DFT results

When a Si dopant on an Al site paired with a Hf dopant on an Al site (Si_Al–Hf_Al) in theta-Al2O3 (q = -2, point group Cs) is calculated with r2SCAN, the ⟨d(Si–O)⟩ over 3 O neighbors of the defect Si is 1.731 Å and the total spin magnetic moment is 0 Bohr magnetons.